r2SCAN+rVV10 gives the reaction BH3(g) → BH2* + H* (dissociative adsorption) at two neighbouring atoms of a step's edge (bare C and bare C) on otherwise H-covered 4H-SiC(0001) with bilayer steps (2.62 nm² cell) a transition-state interatomic distance of the B–C bond made in the reaction of 1.60 Å, a transition-state interatomic distance of the H–C bond made in the reaction of 2.80 Å, a d(B–H) at the TS (bond cleaved) of 1.23 Å and a lower bound on the imaginary vibrational wavenumber of the transition state of 422 cm⁻¹.